DFT results

Calculations on CdIn2SnAs4 (I-4) with r²SCAN+rVV10 yield a compression modulus of 59 GPa.
With r2SCAN, we obtain for TaMoMnFe3 (P6_3mc) an enthalpy of formation of 0.03 eV per atom.
Calculations on berlinite (AlPO4) with r2SCAN yield a calculated bandgap energy of 6.53 eV. When AlPO4 (phase not stated) is measured, the optical gap is 8.1 eV.
With r²SCAN+rVV10, we obtain for CoMnTa2Te4 (Pmn2_1) an enthalpy of formation of -0.33 eV per atom.
Calculations on Bi2CuAlS5 (Pmm2) with r²SCAN+rVV10 yield a magnetic moment of 0.00 Bohr magnetons per atom.
With r²SCAN+rVV10, we obtain for TaNbGe2As6 (Cm) an enthalpy of formation of -0.21 eV per atom.
Calculations on TaPtCu (Pnma) with r2SCAN yield a compression modulus of 226 GPa.
Calculations on LuOF (P2_1/c) with r2SCAN yield a magnetic moment of 0.00 Bohr magnetons per atom.
Calculations on Sr3Ni8B8 (C2/m) with r2SCAN yield a compression modulus of 108 GPa.
Calculations on CaCrO3 (Pnma) (bands: r2scan, kelvin: 600) with r²SCAN+DMFT on the frontier bands at 600 K, paramagnetic yield a persistent on-site moment m_loc with the frontier bands treated in DMFT of 1.9 Bohr magnetons.
Calculations on Tl4In2Se5 (Pna2_1) with HSE06+D3 yield a volume per atom of 28.4 Å3/atom.
With HSE06, we obtain for MnAl2O5 (C2/c) (remark: the magnetic order is undecided) a largest atomic magnetic moment of 2.58 Bohr magnetons and a spontaneous magnetization of 0.00 T.